Simulation summary

When interstitial O2 in amorphous In-Ga-O (In:Ga = 1:5) is calculated with HSE06 (relaxed in HSE06) (remark: a learned potential made the glass; not checked against measurements; only 4 of 8 sites gave a value; it may sooner change its charge at most sites; a lower hop is often missed; one hop doesn't show how mobile it is; the sites that gave a value needn't be typical), the standard deviation σ over sites neighbouring voids of the smallest energy barrier for O2 to reach another site in one jump in the 0 charge state is 0.76 eV.